compound & symmetry & case & theory & remark & result & measured \\
\hline
GaAlN$_2$ & P3m1, #156 & $\mathrm{C_{N}}$ (next to 1 Al and 3 Ga), 1 out of 18 & DFT-LDA & doubtful: the moment doesn't fit the electron count, so bands are partly filled on this k-mesh & net spin moment of the cell 0.788 μB; largest spin moment on one atom 0.315 μB & - \\
α-MgCl2 & R-3m & sheet, 1 layer & PBE+D3(BJ) & - & theoretical smallest direct gap 6.083 eV & bulk MgCl2 (R-3m): band gap 9.2 eV \\
ZnO & F-43m & - & BLYP & doubtful: the differences between the cells may be largely numerical noise or rounding & shear modulus (Hill average) 51.30 GPa; Young's modulus (Hill average) 137.0 GPa; elastic constant C11 176.8 GPa; elastic constant C12 119.7 GPa; elastic constant C44 75.87 GPa & ZnO (hexagonal, P63mc): shear modulus 45 GPa (polycrystal, 293 K); ZnO (wurtzite, P63mc): Young's modulus 126 GPa (Voigt average from measured single-crystal stiffnesses) \\
In2SeS & P-3m1 & sheet, 1 layer & PBE+D3(BJ)-ATM & doubtful & electron affinity 4.6 eV & - \\
(110) B2 NiAl surface & Pm$\bar{3}$m, #221 & 16.4 Å thick film & MEAM (force field) & - & surface energy 1.7 J/m2 & - \\
WTe$_2$ & R3m, #160 & two-dimensional structure, 2-layer slab & GGA-PBE & doubtful & ionization energy 4.7 eV & - \\
Ga2AlP2As & I-4m2 & - & GGA-PBEsol & - & lattice constant a 3.910 Å; lattice constant c 16.52 Å; density 3.989 g/cm³; mean distance to the nearest neighbour 2.382 Å; shortest distance between two atoms 2.372 Å & - \\
Cs$_3$KAg$_2$Bi$_2$ & Pm, #6 & - & GGA-PBE & doubtful & static permittivity 14 & - \\
SnGeO$_4$ & Pmn2$_1$, #31 & $\mathrm{Si_{Sn}}$, 1 out of 4 & GGA-PBEsol & - & lattice constant a 2.994 Å; lattice constant b 9.111 Å; lattice constant c 4.498 Å; mean distance from the doped site to its 6 nearest neighbours 1.829 Å; change in volume per atom -5.231 % & - \\
AgInAsCl & I2$_1$2$_1$2$_1$, #24 & $\mathrm{Zn_{In}}$, 1 out of 8 & GGA-PBEsol & - & lattice constant a 6.034 Å; lattice constant b 6.474 Å; lattice constant c 10.92 Å; mean distance from the doped site to its 4 nearest neighbours 2.431 Å; change in volume per atom -1.857 % & - \\
CoNiSi2 & - & (110) film, about 9 Å thick ({110} on the underlying tetragonal axes), with Cu for the outermost Co & GGA-PBE & - & theoretical band gap 0.0 eV & - \\
Hf$_2$TiS$_6$ & C2/m, #12 & two-dimensional structure, 2-layer slab & SevenNet-l3i5+D3(BJ) (machine-learned potential) & - & cleavage energy 0.4 J/m2 & - \\